Simulation summary

| Crystal | Symmetry | System | Theory | Lowest photon energy hν with α ≥ 10 μm⁻¹ [eV] | Optical reflectance for 589 nm light [%] | Refractive index at 589 nm | k at 589 nm | Refractive index at 193 nm | k at 193 nm |
|---|---|---|---|---|---|---|---|---|---|
| orthorhombic HfGe2SiO8 | Pmmn | - | HSE | 5.924 | 10.13 | 1.934 | 0.000 | 2.272 | 0.231 |
| monoclinic InAl2As3 | Cc | - | SCAN0 | 3.726 | 24.51 | 2.961 | 0.000 | 2.119 | 2.798 |
| rhombohedral BaNiS2O8 | R-3 | keeping the BaNiSe2O8 lattice | PBE0 | 7.457 | 5.147 | 1.587 | 0.000 | 1.726 | 0.000 |
| cubic Sn3P4 | P-43m | ε_biax = +1.6% in the (111) plane, all other strains zero | HSE | 2.196 | 35.02 | 3.861 | 0.372 | 1.529 | 2.602 |